Calculated properties

DFT-LDA predicts that PdPt₃Si₄Zr₂ (C222) (remark: doubtful: it includes the strain energy of another functional's geometry) has an energy of mixing from ZrPt2Si2 and ZrPd2Si2 in the I4/mmm structure of -8.568 meV/atom.